DFT results

formula, symmetry, case, functional, result
ordered Zr0.5Ti0.5Te2, C2/m, -1.2% uniaxial deformation along [100], r2SCAN+D3(BJ), "density of states within about 0.2 eV of the Fermi level 0.321 states/eV per atom; energy relative to the unstrained cell 0.491 meV/atom; uniaxial stress, positive in tension -0.482 GPa"
PtCu2Al, I-4m2, -, AM05, density of states within about 0.2 eV of the Fermi level 0.334 states/eV per atom; mean Fermi velocity 7.906 10⁵ m/s